DFT results

| crystal | symmetry | functional | result |
|---|---|---|---|
| MoNbTi₂ | #216 | r2SCAN | N_3d(EF) of Ti in states/(eV·Ti atom) 0.94; N_4d(EF) of Nb in states/(eV·Nb atom) 0.76; N_4d(EF) of Mo in states/(eV·Mo atom) 0.75 |
| Al₅IrMg | #123 | r2SCAN | N_5d(EF) of Ir in states/(eV·Ir atom) 0.32; N_3p(EF) of Al in states/(eV·Al atom) 0.20 |
| Ru₂Sm₃Ge₂ | #57 | r2SCAN | N_5d(EF) of Sm in states/(eV·Sm atom) 0.31; N_4d(EF) of Ru in states/(eV·Ru atom) 0.39; N_4s(EF) of Ge in states/(eV·Ge atom) 0.015; N_4p(EF) of Ge in states/(eV·Ge atom) 0.22 |
| Co₂FeHf₄ | #166 | r2SCAN | N_5d(EF) of Hf in states/(eV·Hf atom) 0.56; N_3d(EF) of Fe in states/(eV·Fe atom) 0.37; N_3d(EF) of Co in states/(eV·Co atom) 0.39 |